Simulation summary

| Formula | Symmetry | Case | Theory | Remark | Result |
|---|---|---|---|---|---|
| CaPt₃O₆ | Cmmm, No. 65 | oxygen vacancy (V_O), 8p site (0.21, 0.37, 0) | r2SCAN with HSE06 band edges | further charges may be stable | N_unpaired (q = 0) 0.00; N_unpaired (q = -1) 1 |
| monoclinic ZrO₂ | P2₁/c, No. 14 | carbon dopant on a zirconium site (C_Zr) | r2SCAN with HSE06 band edges | further charges may be stable | N_unpaired (q = +4) 0.00; N_unpaired (q = +1) 1; N_unpaired (q = 0) 0.00; N_unpaired (q = -2) 0.00; N_unpaired (q = -3) 1 |